Relaxed structures from a DFT study of an adlayer of CHC on Al/Cu-terminated η2-CuAl(001) (axes b < c < a)

They can include metastable forms and reference structures, such as a clean host or a free molecule. Learned potentials proposed many of the starting structures, and made any amorphous part.

A slab (Al60C10Cu55H5), relaxed in rev-vdW-DF2 with the first 80 atoms held:
130
Lattice="11.861 0 0 -5.7262 10.3872 0 0 0 30" pbc="T T F"
Al 3.222 1.439 6
Cu 5.719 1.651 6.026
Al -0.295 3.516 6
Cu 2.202 3.728 6.026
Al 8.048 5.594 6
Cu -1.315 5.806 6.026
Al 4.531 7.671 6
Cu 7.028 7.883 6.026
Al 1.013 9.749 6
Cu 3.511 9.961 6.026
Al 8.217 1.863 6.053
Al 4.699 3.94 6.053
Al 1.182 6.018 6.053
Al -2.335 8.095 6.053
Al 6.008 10.173 6.053
Cu 1.074 1.818 7.314
Cu 9.417 3.895 7.314
Cu 5.9 5.973 7.314
Cu 2.382 8.05 7.314
Cu -1.135 10.128 7.314
Cu 10.333 1.429 7.399
Cu 6.815 3.507 7.399
Cu 3.298 5.584 7.399
Cu -0.219 7.662 7.399
Cu -3.737 9.739 7.399
Al 5.745 1.694 8.638
Al 2.228 3.772 8.638
Al -1.29 5.849 8.638
Al 7.054 7.926 8.638
Al 3.536 10.004 8.638
Al 2.954 0.985 8.86
Al -0.563 3.063 8.86
Al 7.78 5.14 8.86
Al 4.263 7.217 8.86
Al 0.745 9.295 8.86
Al 0.163 0.276 9.083
Al 8.507 2.353 9.083
Al 4.989 4.431 9.083
Al 1.472 6.508 9.083
Al -2.046 8.586 9.083
Cu 7.436 0.541 10.321
Cu 3.919 2.618 10.321
Cu 0.401 4.696 10.321
Cu -3.116 6.773 10.321
Cu 5.227 8.851 10.321
Cu 4.834 0.152 10.406
Cu 1.317 2.229 10.406
Cu -2.201 4.307 10.406
Cu 6.143 6.384 10.406
Cu 2.625 8.462 10.406
Al 9.552 0.107 11.668
Cu 0.189 0.319 11.694
Al 2.686 0.531 11.72
Al 6.035 2.185 11.668
Cu 8.532 2.397 11.694
Al -0.832 2.608 11.72
Al 2.517 4.262 11.668
Cu 5.015 4.474 11.694
Al 7.512 4.686 11.72
Al -1 6.34 11.668
Cu 1.497 6.551 11.694
Al 3.995 6.763 11.72
Al -4.518 8.417 11.668
Cu -2.02 8.629 11.694
Al 0.477 8.841 11.72
Cu 7.404 0.486 12.982
Cu 3.886 2.564 12.982
Cu 0.369 4.641 12.982
Cu -3.148 6.718 12.982
Cu 5.195 8.796 12.982
Cu 4.802 0.097 13.067
Cu 1.284 2.175 13.067
Cu -2.233 4.252 13.067
Cu 6.111 6.33 13.067
Cu 2.593 8.407 13.067
Al 0.214 0.362 14.305
Al 8.557 2.44 14.305
Al 5.04 4.517 14.305
Al 1.523 6.595 14.305
Al -1.995 8.672 14.305
Al 7.107 7.964 14.515
Al 5.767 1.757 14.551
Al 2.256 3.754 14.582
Al -1.296 5.881 14.563
Al 3.519 10.027 14.598
Al 2.971 0.993 14.701
Al 7.78 5.148 14.69
Al 4.264 7.236 14.723
Al 0.753 9.345 14.744
Al -0.522 3.077 14.754
Cu 0.625 5.038 15.993
Cu 3.178 5.454 16.018
Cu -0.277 7.5 15.969
Cu 5.447 9.171 16.004
Cu -3.805 9.574 16.011
Cu 7.621 0.94 16.112
Cu 10.328 1.277 16.07
Cu 4.213 3.029 16.138
Cu 6.748 3.377 16.05
Cu -2.887 7.174 16.083
Al 5.393 5.225 17.117
Cu 2.84 1.244 17.201
Al 8.953 3.028 17.168
Cu 7.892 5.292 17.207
Cu 4.148 7.435 17.205
Cu -0.353 3.122 17.275
Cu 0.98 9.259 17.301
Al -1.685 9.439 17.333
Al -1.454 5.48 17.522
Al 6.891 7.592 17.481
Al 3.515 10.068 17.515
Al 5.522 1.377 17.56
Al 2.33 3.712 17.553
Al 0.381 0.27 17.696
Al 1.201 6.458 17.953
C -0.612 7.931 17.97
C 1.226 1.938 18.277
C 2.643 8.557 18.31
C -0.583 6.796 18.82
C 2.735 7.322 18.86
C 1.116 3.128 18.952
C 6.797 8.806 19.052
C 6.024 1.937 19.347
H 3.39 6.986 19.675
H 0.486 3.378 19.817
C -5.321 9.759 19.809
H -0.882 6.881 19.875
C 6.347 2.286 20.475
H 0.243 0.052 20.627
H 6.625 2.594 21.463

A slab (Al60C14Cu55H7), relaxed in rev-vdW-DF2 with the first 80 atoms held:
136
Lattice="11.861 0 0 -5.7262 10.3872 0 0 0 30" pbc="T T F"
Al 3.222 1.439 6
Cu 5.719 1.651 6.026
Al -0.295 3.516 6
Cu 2.202 3.728 6.026
Al 8.048 5.594 6
Cu -1.315 5.806 6.026
Al 4.531 7.671 6
Cu 7.028 7.883 6.026
Al 1.013 9.749 6
Cu 3.511 9.961 6.026
Al 8.217 1.863 6.053
Al 4.699 3.94 6.053
Al 1.182 6.018 6.053
Al -2.335 8.095 6.053
Al 6.008 10.173 6.053
Cu 1.074 1.818 7.314
Cu 9.417 3.895 7.314
Cu 5.9 5.973 7.314
Cu 2.382 8.05 7.314
Cu -1.135 10.128 7.314
Cu 10.333 1.429 7.399
Cu 6.815 3.507 7.399
Cu 3.298 5.584 7.399
Cu -0.219 7.662 7.399
Cu -3.737 9.739 7.399
Al 5.745 1.694 8.638
Al 2.228 3.772 8.638
Al -1.29 5.849 8.638
Al 7.054 7.926 8.638
Al 3.536 10.004 8.638
Al 2.954 0.985 8.86
Al -0.563 3.063 8.86
Al 7.78 5.14 8.86
Al 4.263 7.217 8.86
Al 0.745 9.295 8.86
Al 0.163 0.276 9.083
Al 8.507 2.353 9.083
Al 4.989 4.431 9.083
Al 1.472 6.508 9.083
Al -2.046 8.586 9.083
Cu 7.436 0.541 10.321
Cu 3.919 2.618 10.321
Cu 0.401 4.696 10.321
Cu -3.116 6.773 10.321
Cu 5.227 8.851 10.321
Cu 4.834 0.152 10.406
Cu 1.317 2.229 10.406
Cu -2.201 4.307 10.406
Cu 6.143 6.384 10.406
Cu 2.625 8.462 10.406
Al 9.552 0.107 11.668
Cu 0.189 0.319 11.694
Al 2.686 0.531 11.72
Al 6.035 2.185 11.668
Cu 8.532 2.397 11.694
Al -0.832 2.608 11.72
Al 2.517 4.262 11.668
Cu 5.015 4.474 11.694
Al 7.512 4.686 11.72
Al -1 6.34 11.668
Cu 1.497 6.551 11.694
Al 3.995 6.763 11.72
Al -4.518 8.417 11.668
Cu -2.02 8.629 11.694
Al 0.477 8.841 11.72
Cu 7.404 0.486 12.982
Cu 3.886 2.564 12.982
Cu 0.369 4.641 12.982
Cu -3.148 6.718 12.982
Cu 5.195 8.796 12.982
Cu 4.802 0.097 13.067
Cu 1.284 2.175 13.067
Cu -2.233 4.252 13.067
Cu 6.111 6.33 13.067
Cu 2.593 8.407 13.067
Al 0.214 0.362 14.305
Al 8.557 2.44 14.305
Al 5.04 4.517 14.305
Al 1.523 6.595 14.305
Al -1.995 8.672 14.305
Al 5.798 1.767 14.483
Al 7.075 7.958 14.518
Al 3.569 10.076 14.486
Al 2.214 3.725 14.63
Al 2.977 0.975 14.665
Al -1.333 5.819 14.654
Al 4.275 7.237 14.688
Al 0.769 9.317 14.697
Al -0.542 3.064 14.781
Al 7.793 5.16 14.767
Cu 3.226 5.468 15.945
Cu -0.394 7.615 15.943
Cu 7.591 0.855 16.048
Cu 10.286 1.208 16.038
Cu 4.18 2.963 15.993
Cu 5.399 9.137 16.046
Cu -3.882 9.614 15.967
Cu 6.785 3.307 16.055
Cu 0.654 5.106 16.052
Cu -2.927 7.197 16.07
Cu 2.712 1.37 17.126
Cu 4.291 7.325 17.23
Cu -0.601 3.276 17.288
Cu 8.022 5.204 17.284
Cu 0.696 9.473 17.261
Al -1.998 9.467 17.445
Al 3.291 9.615 17.433
Al 5.42 1.416 17.476
Al 6.891 7.467 17.486
Al 2.4 3.916 17.623
Al 0.311 0.328 17.656
Al 8.736 2.333 17.658
Al -1.031 5.969 17.662
Al 1.746 7.045 17.698
Al 5.687 4.561 17.843
C 3.929 5.416 17.992
C -0.043 7.762 18.092
C 1.109 2.021 18.194
C 9.576 3.966 18.266
C 3.205 6.313 18.81
C -0.767 8.758 18.78
C 1.078 3.211 18.86
C -2.312 5.181 18.891
C 9.045 0.452 19.013
C 6.837 8.815 18.972
C 5.704 2.516 19.126
H 0.458 3.471 19.732
C -5.29 9.776 19.72
C 8.847 1.407 19.785
H -2.927 5.468 19.759
H 3.514 6.522 19.848
H -0.527 9.031 19.817
C 5.752 3.431 19.962
H 0.235 0.048 20.547
H 8.68 2.097 20.593
H 5.757 4.102 20.802

A slab (Al60C14Cu55H7), relaxed in rev-vdW-DF2 with the first 80 atoms held:
136
Lattice="11.861 0 0 -5.7262 10.3872 0 0 0 30" pbc="T T F"
Al 3.222 1.439 6
Cu 5.719 1.651 6.026
Al -0.295 3.516 6
Cu 2.202 3.728 6.026
Al 8.048 5.594 6
Cu -1.315 5.806 6.026
Al 4.531 7.671 6
Cu 7.028 7.883 6.026
Al 1.013 9.749 6
Cu 3.511 9.961 6.026
Al 8.217 1.863 6.053
Al 4.699 3.94 6.053
Al 1.182 6.018 6.053
Al -2.335 8.095 6.053
Al 6.008 10.173 6.053
Cu 1.074 1.818 7.314
Cu 9.417 3.895 7.314
Cu 5.9 5.973 7.314
Cu 2.382 8.05 7.314
Cu -1.135 10.128 7.314
Cu 10.333 1.429 7.399
Cu 6.815 3.507 7.399
Cu 3.298 5.584 7.399
Cu -0.219 7.662 7.399
Cu -3.737 9.739 7.399
Al 5.745 1.694 8.638
Al 2.228 3.772 8.638
Al -1.29 5.849 8.638
Al 7.054 7.926 8.638
Al 3.536 10.004 8.638
Al 2.954 0.985 8.86
Al -0.563 3.063 8.86
Al 7.78 5.14 8.86
Al 4.263 7.217 8.86
Al 0.745 9.295 8.86
Al 0.163 0.276 9.083
Al 8.507 2.353 9.083
Al 4.989 4.431 9.083
Al 1.472 6.508 9.083
Al -2.046 8.586 9.083
Cu 7.436 0.541 10.321
Cu 3.919 2.618 10.321
Cu 0.401 4.696 10.321
Cu -3.116 6.773 10.321
Cu 5.227 8.851 10.321
Cu 4.834 0.152 10.406
Cu 1.317 2.229 10.406
Cu -2.201 4.307 10.406
Cu 6.143 6.384 10.406
Cu 2.625 8.462 10.406
Al 9.552 0.107 11.668
Cu 0.189 0.319 11.694
Al 2.686 0.531 11.72
Al 6.035 2.185 11.668
Cu 8.532 2.397 11.694
Al -0.832 2.608 11.72
Al 2.517 4.262 11.668
Cu 5.015 4.474 11.694
Al 7.512 4.686 11.72
Al -1 6.34 11.668
Cu 1.497 6.551 11.694
Al 3.995 6.763 11.72
Al -4.518 8.417 11.668
Cu -2.02 8.629 11.694
Al 0.477 8.841 11.72
Cu 7.404 0.486 12.982
Cu 3.886 2.564 12.982
Cu 0.369 4.641 12.982
Cu -3.148 6.718 12.982
Cu 5.195 8.796 12.982
Cu 4.802 0.097 13.067
Cu 1.284 2.175 13.067
Cu -2.233 4.252 13.067
Cu 6.111 6.33 13.067
Cu 2.593 8.407 13.067
Al 0.214 0.362 14.305
Al 8.557 2.44 14.305
Al 5.04 4.517 14.305
Al 1.523 6.595 14.305
Al -1.995 8.672 14.305
Al 2.275 3.826 14.533
Al 3.602 9.984 14.542
Al -1.281 5.829 14.614
Al 7.041 7.946 14.572
Al 2.94 1.029 14.69
Al 5.67 1.674 14.655
Al -0.558 3.082 14.739
Al 7.764 5.138 14.691
Al 4.271 7.216 14.713
Al 0.74 9.329 14.684
Cu 7.664 0.791 15.874
Cu -0.216 7.563 15.933
Cu -3.83 9.621 15.941
Cu 10.28 1.249 16.015
Cu 6.686 3.337 16.038
Cu 0.654 5.057 16.034
Cu -2.897 7.137 15.952
Cu 4.034 2.972 16.14
Cu 3.242 5.428 16.059
Cu 5.419 9.23 16.078
Cu 8.081 5.123 17.133
Cu 3.356 0.789 17.224
Cu -0.641 3.314 17.236
Cu 4.474 7.268 17.238
Cu 0.125 9.722 17.34
Al 5.448 4.995 17.408
Al 1.921 3.384 17.533
Al 6.97 7.529 17.466
Al -1.267 6.054 17.582
Al 8.214 2.319 17.701
C 7.769 0.113 17.788
Al 0.118 1.049 17.875
Al 2.203 6.745 17.935
C 0.408 7.606 17.877
Al -2.249 8.685 17.924
C -4.219 10.034 17.878
Al 5.392 1.996 18.003
Al 3.718 9.449 17.986
C -2.179 4.474 18.173
C 6.903 0.795 18.67
C 9.598 3.236 18.759
C -0.661 7.733 18.794
C -4.041 8.934 18.766
C 2.039 4.643 19.082
C 5.281 3.552 19.241
C 10.496 0.014 19.401
H 10.167 2.927 19.651
C 5.281 4.705 19.703
H 6.922 0.555 19.751
H -4.455 8.98 19.786
C 1.996 5.601 19.879
H -0.492 7.614 19.881
C 11.237 0.664 20.15
H 5.246 5.605 20.288
H 1.891 6.191 20.774
H -0.035 1.147 20.91

A slab (Al60C14Cu55H7), relaxed in rev-vdW-DF2 with the first 80 atoms held:
136
Lattice="11.861 0 0 -5.7262 10.3872 0 0 0 30" pbc="T T F"
Al 3.222 1.439 6
Cu 5.719 1.651 6.026
Al -0.295 3.516 6
Cu 2.202 3.728 6.026
Al 8.048 5.594 6
Cu -1.315 5.806 6.026
Al 4.531 7.671 6
Cu 7.028 7.883 6.026
Al 1.013 9.749 6
Cu 3.511 9.961 6.026
Al 8.217 1.863 6.053
Al 4.699 3.94 6.053
Al 1.182 6.018 6.053
Al -2.335 8.095 6.053
Al 6.008 10.173 6.053
Cu 1.074 1.818 7.314
Cu 9.417 3.895 7.314
Cu 5.9 5.973 7.314
Cu 2.382 8.05 7.314
Cu -1.135 10.128 7.314
Cu 10.333 1.429 7.399
Cu 6.815 3.507 7.399
Cu 3.298 5.584 7.399
Cu -0.219 7.662 7.399
Cu -3.737 9.739 7.399
Al 5.745 1.694 8.638
Al 2.228 3.772 8.638
Al -1.29 5.849 8.638
Al 7.054 7.926 8.638
Al 3.536 10.004 8.638
Al 2.954 0.985 8.86
Al -0.563 3.063 8.86
Al 7.78 5.14 8.86
Al 4.263 7.217 8.86
Al 0.745 9.295 8.86
Al 0.163 0.276 9.083
Al 8.507 2.353 9.083
Al 4.989 4.431 9.083
Al 1.472 6.508 9.083
Al -2.046 8.586 9.083
Cu 7.436 0.541 10.321
Cu 3.919 2.618 10.321
Cu 0.401 4.696 10.321
Cu -3.116 6.773 10.321
Cu 5.227 8.851 10.321
Cu 4.834 0.152 10.406
Cu 1.317 2.229 10.406
Cu -2.201 4.307 10.406
Cu 6.143 6.384 10.406
Cu 2.625 8.462 10.406
Al 9.552 0.107 11.668
Cu 0.189 0.319 11.694
Al 2.686 0.531 11.72
Al 6.035 2.185 11.668
Cu 8.532 2.397 11.694
Al -0.832 2.608 11.72
Al 2.517 4.262 11.668
Cu 5.015 4.474 11.694
Al 7.512 4.686 11.72
Al -1 6.34 11.668
Cu 1.497 6.551 11.694
Al 3.995 6.763 11.72
Al -4.518 8.417 11.668
Cu -2.02 8.629 11.694
Al 0.477 8.841 11.72
Cu 7.404 0.486 12.982
Cu 3.886 2.564 12.982
Cu 0.369 4.641 12.982
Cu -3.148 6.718 12.982
Cu 5.195 8.796 12.982
Cu 4.802 0.097 13.067
Cu 1.284 2.175 13.067
Cu -2.233 4.252 13.067
Cu 6.111 6.33 13.067
Cu 2.593 8.407 13.067
Al 0.214 0.362 14.305
Al 8.557 2.44 14.305
Al 5.04 4.517 14.305
Al 1.523 6.595 14.305
Al -1.995 8.672 14.305
Al 5.822 1.721 14.539
Al -1.236 5.894 14.495
Al 2.21 3.795 14.581
Al 3.525 10.034 14.575
Al 2.981 1.004 14.712
Al -0.562 3.09 14.691
Al 7.801 5.108 14.653
Al 4.223 7.254 14.706
Al 6.993 7.892 14.657
Al 0.772 9.323 14.766
Cu -3.821 9.631 15.938
Cu 10.151 1.37 16.013
Cu 4.119 2.917 15.954
Cu 6.817 3.319 16.017
Cu 3.213 5.416 16.039
Cu -2.872 7.092 15.974
Cu -0.333 7.522 16.021
Cu 0.545 5.099 16.097
Cu 5.395 9.306 16.063
Cu 7.704 0.838 16.184
Cu 7.631 5.529 17.122
Cu -0.623 3.247 17.201
Cu 4.532 7.092 17.154
Cu 2.875 1.162 17.28
Al 1.7 6.792 17.43
Cu 0.804 9.325 17.355
Al 0.255 0.923 17.467
Al 5.625 1.206 17.478
Al -1.551 5.513 17.5
Al 1.762 3.587 17.575
Al 7.24 7.946 17.64
Al 4.91 4.548 17.656
Al 8.983 2.665 17.84
C 7.335 3.714 17.945
Al -1.569 8.728 17.858
C 4.825 8.985 17.974
C -3.372 9.587 18.021
C 4.309 2.526 18.064
Al 3.114 9.994 18.15
C 1.607 0.174 18.718
C 6.568 4.548 18.726
C 5.568 8.1 18.716
C 3.13 2.788 18.778
C 1.886 8.472 18.785
C -1.478 6.674 19.115
C 1.922 7.296 19.355
C 8.959 1.062 19.493
H 5.334 7.79 19.747
H 1.855 0.448 19.756
H 2.988 2.397 19.798
H 6.801 4.824 19.765
C -1.498 7.595 19.945
C 9.086 2.104 20.147
H 2.197 6.889 20.33
H 9.181 2.938 20.818
H -1.497 8.253 20.796

A slab (Al60C14Cu55H7), relaxed in rev-vdW-DF2 with the first 80 atoms held:
136
Lattice="11.861 0 0 -5.7262 10.3872 0 0 0 30" pbc="T T F"
Al 3.222 1.439 6
Cu 5.719 1.651 6.026
Al -0.295 3.516 6
Cu 2.202 3.728 6.026
Al 8.048 5.594 6
Cu -1.315 5.806 6.026
Al 4.531 7.671 6
Cu 7.028 7.883 6.026
Al 1.013 9.749 6
Cu 3.511 9.961 6.026
Al 8.217 1.863 6.053
Al 4.699 3.94 6.053
Al 1.182 6.018 6.053
Al -2.335 8.095 6.053
Al 6.008 10.173 6.053
Cu 1.074 1.818 7.314
Cu 9.417 3.895 7.314
Cu 5.9 5.973 7.314
Cu 2.382 8.05 7.314
Cu -1.135 10.128 7.314
Cu 10.333 1.429 7.399
Cu 6.815 3.507 7.399
Cu 3.298 5.584 7.399
Cu -0.219 7.662 7.399
Cu -3.737 9.739 7.399
Al 5.745 1.694 8.638
Al 2.228 3.772 8.638
Al -1.29 5.849 8.638
Al 7.054 7.926 8.638
Al 3.536 10.004 8.638
Al 2.954 0.985 8.86
Al -0.563 3.063 8.86
Al 7.78 5.14 8.86
Al 4.263 7.217 8.86
Al 0.745 9.295 8.86
Al 0.163 0.276 9.083
Al 8.507 2.353 9.083
Al 4.989 4.431 9.083
Al 1.472 6.508 9.083
Al -2.046 8.586 9.083
Cu 7.436 0.541 10.321
Cu 3.919 2.618 10.321
Cu 0.401 4.696 10.321
Cu -3.116 6.773 10.321
Cu 5.227 8.851 10.321
Cu 4.834 0.152 10.406
Cu 1.317 2.229 10.406
Cu -2.201 4.307 10.406
Cu 6.143 6.384 10.406
Cu 2.625 8.462 10.406
Al 9.552 0.107 11.668
Cu 0.189 0.319 11.694
Al 2.686 0.531 11.72
Al 6.035 2.185 11.668
Cu 8.532 2.397 11.694
Al -0.832 2.608 11.72
Al 2.517 4.262 11.668
Cu 5.015 4.474 11.694
Al 7.512 4.686 11.72
Al -1 6.34 11.668
Cu 1.497 6.551 11.694
Al 3.995 6.763 11.72
Al -4.518 8.417 11.668
Cu -2.02 8.629 11.694
Al 0.477 8.841 11.72
Cu 7.404 0.486 12.982
Cu 3.886 2.564 12.982
Cu 0.369 4.641 12.982
Cu -3.148 6.718 12.982
Cu 5.195 8.796 12.982
Cu 4.802 0.097 13.067
Cu 1.284 2.175 13.067
Cu -2.233 4.252 13.067
Cu 6.111 6.33 13.067
Cu 2.593 8.407 13.067
Al 0.214 0.362 14.305
Al 8.557 2.44 14.305
Al 5.04 4.517 14.305
Al 1.523 6.595 14.305
Al -1.995 8.672 14.305
Al 5.76 1.73 14.515
Al 2.242 3.801 14.538
Al -1.27 5.851 14.57
Al 7.072 7.939 14.59
Al 3.526 9.978 14.631
Al 2.957 1.004 14.688
Al -0.563 3.071 14.703
Al 0.778 9.315 14.729
Al 7.831 5.179 14.761
Al 4.313 7.215 14.814
Cu 6.72 3.377 15.934
Cu 7.607 0.89 16.04
Cu 4.095 2.947 15.954
Cu 0.583 5.071 16.025
Cu -0.289 7.534 16.02
Cu -3.802 9.632 16.041
Cu 10.207 1.278 16.061
Cu 3.175 5.412 16.054
Cu -2.841 7.134 16.058
Cu 5.519 9.236 16.104
Cu 2.967 1.129 17.228
Cu -0.809 3.357 17.187
Al 0.468 1.001 17.342
Cu 7.623 5.33 17.261
Cu 4.267 7.446 17.341
Cu 0.915 9.308 17.269
Al 8.578 2.642 17.447
Al -1.659 9.135 17.436
Al 5.591 1.165 17.464
Al 1.786 3.513 17.466
Al 1.679 6.749 17.549
Al 5.113 4.47 17.581
Al -1.202 5.969 17.727
Al 7.351 7.994 17.734
Al 3.997 10.104 17.954
C 4.31 2.513 18.11
C -2.285 4.421 18.2
C 2.669 8.358 18.222
C 6.247 6.494 18.271
C 3.074 2.694 18.752
C 8.576 3.878 18.941
C 5.179 5.928 18.887
C 2.386 9.506 18.892
C -2.676 8.491 19.038
C 11.236 0.08 19.195
C 0.145 6.24 19.171
C 0.428 0.527 19.673
H 4.61 6.36 19.726
H 1.643 9.752 19.66
H 2.91 2.321 19.777
H 8.072 4.289 19.825
C 1.186 6.343 19.835
C -3.561 8.173 19.854
H 1.288 0.843 20.235
H 2 6.428 20.532
H -4.193 7.91 20.683

A slab (Al60C20Cu55H10), relaxed in rev-vdW-DF2 with the first 80 atoms held:
145
Lattice="11.861 0 0 -5.7262 10.3872 0 0 0 30" pbc="T T F"
Al 3.222 1.439 6
Cu 5.719 1.651 6.026
Al -0.295 3.516 6
Cu 2.202 3.728 6.026
Al 8.048 5.594 6
Cu -1.315 5.806 6.026
Al 4.531 7.671 6
Cu 7.028 7.883 6.026
Al 1.013 9.749 6
Cu 3.511 9.961 6.026
Al 8.217 1.863 6.053
Al 4.699 3.94 6.053
Al 1.182 6.018 6.053
Al -2.335 8.095 6.053
Al 6.008 10.173 6.053
Cu 1.074 1.818 7.314
Cu 9.417 3.895 7.314
Cu 5.9 5.973 7.314
Cu 2.382 8.05 7.314
Cu -1.135 10.128 7.314
Cu 10.333 1.429 7.399
Cu 6.815 3.507 7.399
Cu 3.298 5.584 7.399
Cu -0.219 7.662 7.399
Cu -3.737 9.739 7.399
Al 5.745 1.694 8.638
Al 2.228 3.772 8.638
Al -1.29 5.849 8.638
Al 7.054 7.926 8.638
Al 3.536 10.004 8.638
Al 2.954 0.985 8.86
Al -0.563 3.063 8.86
Al 7.78 5.14 8.86
Al 4.263 7.217 8.86
Al 0.745 9.295 8.86
Al 0.163 0.276 9.083
Al 8.507 2.353 9.083
Al 4.989 4.431 9.083
Al 1.472 6.508 9.083
Al -2.046 8.586 9.083
Cu 7.436 0.541 10.321
Cu 3.919 2.618 10.321
Cu 0.401 4.696 10.321
Cu -3.116 6.773 10.321
Cu 5.227 8.851 10.321
Cu 4.834 0.152 10.406
Cu 1.317 2.229 10.406
Cu -2.201 4.307 10.406
Cu 6.143 6.384 10.406
Cu 2.625 8.462 10.406
Al 9.552 0.107 11.668
Cu 0.189 0.319 11.694
Al 2.686 0.531 11.72
Al 6.035 2.185 11.668
Cu 8.532 2.397 11.694
Al -0.832 2.608 11.72
Al 2.517 4.262 11.668
Cu 5.015 4.474 11.694
Al 7.512 4.686 11.72
Al -1 6.34 11.668
Cu 1.497 6.551 11.694
Al 3.995 6.763 11.72
Al -4.518 8.417 11.668
Cu -2.02 8.629 11.694
Al 0.477 8.841 11.72
Cu 7.404 0.486 12.982
Cu 3.886 2.564 12.982
Cu 0.369 4.641 12.982
Cu -3.148 6.718 12.982
Cu 5.195 8.796 12.982
Cu 4.802 0.097 13.067
Cu 1.284 2.175 13.067
Cu -2.233 4.252 13.067
Cu 6.111 6.33 13.067
Cu 2.593 8.407 13.067
Al 0.214 0.362 14.305
Al 8.557 2.44 14.305
Al 5.04 4.517 14.305
Al 1.523 6.595 14.305
Al -1.995 8.672 14.305
Al 5.816 1.726 14.54
Al -1.243 5.931 14.457
Al 3.516 10.065 14.503
Al 2.981 1.013 14.706
Al -0.533 3.097 14.732
Al 2.234 3.761 14.66
Al 7.805 5.112 14.663
Al 4.218 7.249 14.685
Al 6.966 7.812 14.73
Al 0.785 9.314 14.764
Cu 10.165 1.363 15.934
Cu 5.338 9.278 15.903
Cu -3.835 9.615 15.934
Cu 4.173 2.965 16.022
Cu 6.844 3.309 16.025
Cu 0.558 5.038 16.049
Cu -2.891 7.134 16.032
Cu -0.317 7.508 15.97
Cu 3.224 5.502 16.078
Cu 7.712 0.791 16.166
Cu 5.459 7.043 16.832
Cu 7.504 5.587 17.115
Cu 2.789 1.233 17.255
Cu -0.559 3.1 17.251
Al -1.729 5.357 17.314
Al -1.66 9.107 17.328
Cu 0.785 9.333 17.383
Al 0.022 0.567 17.521
Al 5.67 1.242 17.47
Al 9.001 2.504 17.785
C 7.51 3.711 17.922
Al 4.961 4.515 17.922
C 4.957 9.166 17.916
C -3.438 9.65 17.985
C 4.33 2.524 18.079
C 2.157 5.536 18.066
Al 0.76 6.904 18.082
Al 3.152 9.96 18.077
Al 1.669 3.642 18.243
C 3.52 5.834 18.209
Al -4.24 7.771 18.422
H 3.753 6.86 18.527
C 5.673 8.229 18.624
C 1.57 0.25 18.684
C 6.734 4.476 18.76
C 3.171 2.533 18.872
C -1.05 6.179 18.998
C 1.643 8.623 19.017
C -0.15 3.126 19.112
C 8.93 1.014 19.453
H 5.232 7.757 19.526
H 1.736 0.469 19.748
H 3.178 1.96 19.813
H 7.039 4.769 19.776
C -0.536 6.674 20.011
C 2.306 8.647 20.071
C 8.936 2.026 20.159
C 0.281 3.221 20.269
C -3.784 7.255 20.255
H 8.942 2.888 20.803
H -0.221 7.113 20.939
H 2.872 8.649 20.984
H 0.584 3.275 21.297
C -3.668 6.966 21.438
H -3.555 6.719 22.474
